Simulation summary

*CH2CH → *CH2C + *H on Mo3Si(110) (Si-terminated) was studied in rev-vdW-DF2 (remark: this method missed its lab check), where its E_TS − E_IS, with the adsorbed reactant as initial state equals 0.64 eV.

Within transition-state theory on r2SCAN+rVV10, (1-ethyl-1,4-cyclohexadiene)(ethylbenzene)ruthenium adsorbed on a full inhibitor layer of butanal (bound by butanal → C4H8O*; 0.9 per nm²) on amorphous Si3N4 with 4.3×10¹⁴ cm⁻² NH2 and 4.3×10¹⁴ cm⁻² NH (lateral cell area: 1.16 nm²) (remark: not checked against measurements; one patch of a glass that a learned potential made; the slab has a lower form; with estimated vibrations) is found to have an Arrhenius E_des for intact molecular desorption at 250 °C of 0.93 eV, a log10 of the prefactor of molecular desorption in s⁻¹ at 250 °C of 19.1, a 150 °C rate constant for desorption as the intact molecule, as log10(k/s⁻¹) of 7.9, a 250 °C rate constant for desorption as the intact molecule, as log10(k/s⁻¹) of 10.1 and a 350 °C rate constant for desorption as the intact molecule, as log10(k/s⁻¹) of 11.5.

Within r2SCAN+rVV10//rev-vdW-DF2, AlH2Cp adsorbed on Al/Rh-terminated RhAl(110) (remark: the same calculation in rev-vdW-DF2 missed its lab check; some starts fell apart, so it may be short-lived) is found to have a formation energy (against AlH2Cp(g)) of -3.82 eV and an E_form (ref. Al(s), CH4(g), H2(g)) of 3.59 eV.

Within HSE06, He interstitial migration in HfO2 (hafnium oxide) in Pca21 (path: the lowest for long-range travel along one line, charge 0) (remark: a rival form or path lies close; not checked against measurements) is found to have an activation volume for migration (positive when the barrier increases with pressure) of 4.8 Å^3, a rate of change of the diffusion barrier with equibiaxial tensile strain in the (001) plane of -177 meV/% and a strain sensitivity of the diffusion (migration) barrier, ∂E_m/∂ε, uniaxial stress along [100], tension positive of -79 meV/%.